First-principles data

Within r²SCAN, tetragonal Ga₄BeIr₆Si [No. 99] is found to have an enthalpy of formation of -0.47 eV per atom.
Within r²SCAN, rhombohedral Pt₃RhBa₄Si₃Sb [No. 146] is found to have an enthalpy of formation of -1.03 eV per atom.
monoclinic V₅TiMg₁₂O₁₈ [No. 12] was studied in r2SCAN+U, where its ρ equals 4.23 g/cm3 and its energy relative to competing phases equals 45 meV/atom.
trigonal Sc₂TlS₃ [No. 164] was studied in r2SCAN+rVV10, where its enthalpy of formation equals -1.79 eV per atom.